* TiAc2N3H in Immm: r²SCAN shifted to the HSE06 gap refractive index at 589 nm (along a) 3.14, refractive index at 589 nm (along b) 3.60, refractive index at 589 nm (along c) 4.07
* CrAgF6 in P-1: r²SCAN+U+rVV10 shifted to the HSE06 gap refractive index at 589 nm (at 4° from b) 2.06, refractive index at 589 nm (at 43° from c) 2.14, refractive index at 589 nm (at 58° from a) 2.34
* CmI3 in R-3: r²SCAN+rVV10 shifted to the HSE06 gap refractive index at 589 nm (across c) 2.13, refractive index at 589 nm (along c) 2.09
* Pb2YbSbO6 in C2/m: r²SCAN shifted to the HSE06 gap refractive index at 589 nm (along b) 2.13, refractive index at 589 nm (at 20° from c) 2.14, refractive index at 589 nm (at 15° from a) 2.16